TiV5 (space group C2/m), (110) surface, 3.6 Å film; DFT-PBEsol; surface energy σ: 2.78 J m⁻²
Mo3Nb2Ta (space group Cmm2, no. 35); DFT-HSE06; average DOS within approximately ±0.2 eV of the Fermi level: 0.596 states/eV per atom
Cu2Se4SiZn (space group Pmn21, no. 31), point defect Pb_{Si}, 1-in-4 replacement; DFT-PBEsol; ΔE_sub: 1.12 eV
S4TeZn5(100) slab (space group I-4, no. 82), slab thickness = 8.7 Å; DFT-r2SCAN; surface energy σ: 0.93 J m⁻²
Ba2SrCr2O8 (space group R3m), F substituting for O (site 1 of 4), 1 in 16; DFT-r2SCAN; lattice constant a: 5.711 Å; lattice constant c: 20.94 Å; mean shortest interatomic distance from the doping site: 1.895 Å; volumetric strain based on volume per atom: 0.991 %
Ni4Sn2Sr (space group I4/mcm, no. 140); DFT-PBEsol; cell volume per atom: 16.6 Å^3/atom
W3VS7Se (space group Pm), neutral S vacancy (site 2 of 7), 24-atom cell, from the pure elements; vdW-DF-cx (remark: doubtful: it includes the strain energy of another functional's geometry); formation energy E_f: 3.93 eV
In3S6Sc (space group R3, no. 146), point defect Sb_{S} (site 2 of 2), 1-in-18 replacement; DFT-PBEsol; ΔE_sub: 2.51 eV
Ba2SnZn(010) slab (space group P21/m, no. 11), slab thickness = 7.2 Å; DFT-HSE06 (remark: doubtful: the gap is so narrow that the bands may be crossed or inverted); computed E_g: 0.12 eV
Y4AlSe2 (space group Cmcm); r2SCAN+SOC; computed E_g: 0.00 eV
Zr3Co2In3 (space group P31m), neutral Co vacancy, 24-atom cell; GAM; average DOS within approximately ±0.4 eV of the Fermi level: 0.729 states/eV per atom
Bi3O4S8Sb5 (space group Imm2, no. 44); DFT (LDA); computed E_g: 0.17 eV
Au2Cu (space group I4/mmm), (001) surface, 5.7 Å film; DFT-PBEsol; average DOS within approximately ±0.2 eV of the Fermi level: 0.290 states/eV per atom
C4Ga4Mo7Ta (space group P-6m2, no. 187), pair arrangement: intermediate; r2SCAN+SOC; average DOS within approximately ±0.4 eV of the Fermi level: 0.550 states/eV per atom
N6TiZr5 (space group C2/m, no. 12); DFT-r2SCAN; lattice constant a: 5.556 Å; unit-cell parameter b: 9.629 Å; lattice constant c: 5.553 Å
Cs3KN8V4 (space group P-4m2, no. 115); MACE-MPA-0 (machine-learned potential); ω_max(Γ) of the simulation cell: 941.3 cm^-1; ΔE_mix vs. Fd-3m CsVN2 and Fd-3m KVN2: 2.593 meV per atom
CdMgSe3Zn (space group P3m1, no. 156), point defect V_{Zn}[0], vs. pure elements, 54 atoms/cell; r2SCAN+D3(BJ)-ATM (remark: doubtful: it includes the strain energy of another functional's geometry); formation energy E_f: 3.82 eV
Hf4Se10Zr (space group C2/m, no. 12), ultrathin sheet, 1-layer-thick film; PBE0@PBE; computed E_g (direct): 2.856 eV
Pb2Sn2SeTe3 (space group C2/m), (100) surface, 7.3 Å film; PET-MAD-S 1.6 (machine-learned potential); surface energy σ: 0.58 J m⁻²
CoSiTi (space group P31m, no. 157), point defect Re_{Si} (next to 6 Co and 3 Ti), 1-in-9 replacement; PET-OMAD-S (machine-learned potential); ΔE_sub: 2.73 eV
MnNSiY(100) slab (space group P4/nmm, no. 129), slab thickness = 7.2 Å; DFT-PBEsol; net spin moment: 0.46 μB/atom
NiAs-type STi, point defect Bi_{Ti}, 1-in-18 replacement; DFT-r2SCAN; average DOS within approximately ±0.4 eV of the Fermi level: 0.656 states/eV per atom
AlTi8 (space group I4/mmm, no. 139), point defect Hf_{Ti} (next to 2 Al and 10 Ti), 1-in-24 replacement; DFT-r2SCAN; lattice constant a: 8.800 Å; lattice constant c: 4.005 Å; average distance from the dopant site to its 12 nearest neighbors: 2.928 Å; volumetric strain based on volume per atom: 1.099 %
PtSe2TaTe2 (space group Pm, no. 6); optB88-vdW; cell volume per atom: 25.8 Å^3/atom